Simulation summary

1. CuAl in C2/m, randomly placed Cu atoms on Al sites, 12.0 per 100 lattice sites, or 24% of the Al sites, atoms at rest, averaged over directions: LDA + Kubo-Greenwood on PBEsol geometries (remark: not checked against measurements; a cell changed shape, which a film might not allow) electrical resistivity in the T → 0 limit 21.3 μΩ·cm, concentration-normalised residual resistivity of the defects 1.8 μΩ cm per % of sites